Simulation summary

orthorhombic LaPdGa2Si (Imm2, orthorhombic), (100) surface plane, 12.5 Å slab | r2SCAN | nearest-neighbor distance averaged over all atoms: 2.633 Å | film thickness (nucleus to nucleus): 10.94 Å | shortest nearest-neighbor distance: 2.427 Å
orthorhombic CaRuO3 (Pnma, orthorhombic), (001) surface plane, 5.3 Å slab | r2SCAN | nearest-neighbor distance averaged over all atoms: 1.991 Å | film thickness (nucleus to nucleus): 4.498 Å | shortest nearest-neighbor distance: 1.846 Å
tetragonal MoCoNi2Si5 (I-4m2, tetragonal), (100) surface plane, 7.5 Å slab | r2SCAN | nearest-neighbor distance averaged over all atoms: 2.294 Å | film thickness (nucleus to nucleus): 5.856 Å | shortest nearest-neighbor distance: 2.199 Å
orthorhombic ZrPt4Pd (Cmcm, orthorhombic), (010) surface plane, 17.8 Å slab | r2SCAN | nearest-neighbor distance averaged over all atoms: 2.773 Å | film thickness (nucleus to nucleus): 15.96 Å | shortest nearest-neighbor distance: 2.727 Å